Calculated properties

HSE06 gives zinc-blende CoO a theoretical VBM–CBM gap of 2.4 eV.

a learned potential, on a structure that the potential relaxed and DFT didn't gives Hf2Fe7PdP4 (No. 6) an equilibrium volume V0 from ML force field relaxation only (no DFT relaxation) of 12.58 Å³ per atom, a MLFF formation energy E_form of the MLFF-optimised structure without DFT re-optimisation of -0.615 eV/atom and an energy relative to competing phases from a machine-learning potential, on a geometry optimized with the potential but not with DFT of 107 meV atom⁻¹.